DFT results

1. (100)-oriented MgIrZn₂ surface (No. 119), 3.8-Å-thick slab: PBEsol (remark: doubtful) N(E) within ~0.2 eV of EF 0.448 states/eV per atom
2. NiTeS2 (R-3m), neutral Te vacancy, 28-atom cell: r2SCAN average outward displacement of the defect's nearest neighbors 0.046 Å, largest atomic shift in the host crystal 0.314 Å
3. NaIrS2 (P-3m1), (10-10) surface, 15.7 Å film: r2SCAN calculated VBM–CBM gap 0.50 eV
4. MgIn2Ga2 (P4/mbm), (100) surface, 3.6 Å film: r2SCAN surface formation energy 0.66 J m⁻²
5. Ga₂CrAlO₆ (No. 146): HSE06 calculated VBM–CBM gap 4.77 eV
6. TaPd3 (Pmmn), (100) surface, 6.8 Å film: rMS-RPBEl N(E) within ~0.2 eV of EF 0.449 states/eV per atom
7. LaSc2NO2 (P-3m1), neutral Sc vacancy, 24-atom cell: LDA N(E) within ~0.4 eV of EF 0.215 states/eV per atom
8. (112̄0)-oriented Rh₃Co₄ surface (No. 166), 3.9-Å-thick slab: r²SCAN+rVV10 surface formation energy 2.69 J m⁻²
9. CoNi3In12 (Amm2): r2SCAN (remark: doubtful: the average over energy may be far from the value at the Fermi level itself, and can even change the other way) N(E) within ~0.4 eV of EF 0.462 states/eV per atom
10. Tl2ZnSnSe4 (I-42m), Bi substituting for Zn, 1 in 4: LDA (remark: doubtful: it includes the strain energy of another functional's geometry) substitution energy 1.75 eV
11. (112̄0)-oriented HfZrCu₆ surface (No. 148), 11.1-Å-thick slab: PBEsol work function 4.84 eV
12. (0001)-oriented Fe₇Co₂ surface (No. 164), 14.6-Å-thick slab: PBEsol magnetization M 2.36 Bohr magnetons per atom
13. Na₃InP₂O₈ (No. 12), Se substitutional on O (Se_{O}) (site 3 of 3), 1 of 24 replaced: PBEsol calculated maximum bandgap in the neighbourhood of the Fermi energy 2.956 eV, calculated energy of the lowest unoccupied state relative to the highest occupied state 2.956 eV
14. Cu2Al5, (101) film, about 8 Å thick, with Pt for the outermost Cu: HSE06 calculated VBM–CBM gap 0.00 eV
15. (101)-oriented Nb₈Ru surface (No. 139), 12.3-Å-thick slab: r²SCAN+SOC N(E) within ~0.2 eV of EF 0.917 states/eV per atom
16. M-carbon (C) (C2/m), neutral C vacancy (site 4 of 4), 32-atom cell: AM05 total spin magnetic moment of the cell 2.001 μB, largest on-site spin moment 0.398 μB